diffusion of F along the coincidence interface between Rh(111) and Ti-terminated TiN(111) (16:13 supercell match, relative rotation 13.9°, with the strain (-0.4% and -0.4%) applied to TiN) was studied in r2SCAN (remark: this method missed its lab check; an idealized interface), where its excess energy of F on a substitutional site over the most favorable F configuration there equals 0.07 eV, its relative stability of the F_Rh–V_Rh pair (energy above the most stable F state there) equals 0.78 eV and its interstitial fluorine energy relative to the most stable fluorine state there equals 0.00 eV. Within RPBE, diffusion of F along the coincidence interface between Ir(111) and Ti-terminated TiN(111) (16:13 supercell match, relative rotation 13.9°, with the strain (0.8% and 0.8%) applied to TiN) (remark: the same calculation in r2SCAN missed its lab check; an idealized interface) is found to have an excess energy of F on a substitutional site over the most favorable F configuration there of 0.00 eV and an interstitial fluorine energy relative to the most stable fluorine state there of 0.04 eV.